Calculated properties

Ta₃Si₅C₈ [P3m1, no. 156], Ge-on-C substitution (Ge_C) (site 3 of 8), 3.12% Ge doping
functional: HSE06
average DOS within approximately ±0.4 eV of the Fermi level: 0.210 states/eV per atom